First-principles data

## Cu2P3Sc2 (C2/m)
r2SCAN results
net moment: 0.0 μB per atom

## NaCl-type NPm(100)
r2SCAN results
remark: 4f levels left out
ionization potential: 3.1 eV

## I3LiSn (Cmc2_1)
HSE06 results
energy of formation: -0.9 eV per atom

## CaZn2(PO4)2 (P-1), temperature: 50, grain: 3
r2SCAN results
lattice thermal conductivity in its best direction at 50 K by the Boltzmann equation in r2SCAN: 37.70 W/(m K)
mean lattice thermal conductivity with one isotope of each element at 50 K by the Boltzmann equation in r2SCAN: 31.93 W/(m K)
share of the heat-carrying phonons' scattering that is by four-phonon collisions at 50 K by the Boltzmann equation in r2SCAN: 4.8 %
free path beyond which half of the heat is carried at 50 K by the Boltzmann equation in r2SCAN: 797.1 nm
lattice thermal conductivity along a at 50 K by the Boltzmann equation in r2SCAN: 37.06 W/(m K)
lattice thermal conductivity along b at 50 K by the Boltzmann equation in r2SCAN: 26.89 W/(m K)

## CaHfPt2 (P4/mmm)
Meep, on r2SCAN results
wire-grid extinction ratio at 365 nm: 14.7 dB
wire-grid transmittance at 365 nm: 66 %

## chalcopyrite As2BeSn (I-42d)
r2SCAN's bands fitted to HSE06's (with spin-orbit coupling) results
band gap of the bands used, in HSE06 with spin-orbit coupling: 1.20 eV

## In2Sb2C4N2H16Se7 (C2/c)
r2SCAN+rVV10 results
net moment: 0.0 μB per atom

## Cd(VO)2(PO4)2 (Fdd2)
Meep, on r2SCAN+U with the gap of HSE06 results
wire-grid extinction ratio at 193 nm: 24.5 dB
wire-grid transmittance at 193 nm: 33 %